Calculated properties

LaMg11Zn (C2/m)
functional: DFT-r2SCAN
absorption of a small sphere in water (400 to 700 nm): 11 μm²/μm³
absorption of a small sphere in water (700 to 1350 nm): 2.6 μm²/μm³

TlAmS2 (R-3m, No. 166)
functional: r²SCAN+rVV10
theoretical band gap with spin-orbit coupling: 0.00 eV

SrYZn2 (P4/mmm, No. 123)
functional: DFT-r2SCAN
states at the Fermi level per eV per atom of its element (Sr 4d): 0.54
states at the Fermi level per eV per atom of its element (Y 4d): 0.83
states at the Fermi level per eV per atom of its element (Zn 3d): 0.007

MgNiF4 (Cmmm)
functional: r²SCAN+U
elastic constant (C11): 236 GPa
elastic constant (C12): 23.4 GPa
elastic constant (C13): 75.2 GPa
elastic constant (C22): 218 GPa
elastic constant (C23): 84.7 GPa
elastic constant (C33): 213 GPa